amorphous mixed oxide of indium, gallium and zinc in the atomic proportions 1:3:6, O atom (bonded to 1 In, 1 Ga and 1 Zn; 2.59 Å from the defect) at an O vacancy (charge 0; the missing O was bonded to 1 Ga and 3 Zn; nearest metals Zn at 1.5 Å, Ga at 1.6 Å, Zn at 2.0 Å, Zn at 2.7 Å and Zn at 3.5 Å)
functional: LAK on r2SCAN geometries
remark: such values missed their lab check; a learned potential made the glass
quadrupole coupling C_Q of ¹⁷O: 4.92 MHz